DFT results

r2SCAN run on α-quartz silicon dioxide, sulfur on the oxygen site complexed with tin on the silicon site (SO–SnSi), N↑ − N↓ equivalent to 1 μB at q = +3 and 0 μB at q = +2, higher-lying local minimum at q = +3 (remark: it has rearranged away from the named sites; one charge is never the lowest (negative U); an unsure charge correction; one charge would lose its carrier to a band; such values missed their lab check) finished: effective mode energy in charge state +3, one-dimensional +3/+2 configuration coordinate = 21 meV, reorganisation energy λ for q = +2, starting at the q = +3 equilibrium geometry = 1.14 eV, Huang–Rhys factor in charge state +2, starting from the geometry of charge state +3 = 40, effective mode energy in charge state +2, one-dimensional +3/+2 configuration coordinate = 22 meV, emission linewidth at 0 K for electron capture by the +3 charge state = 0.58 eV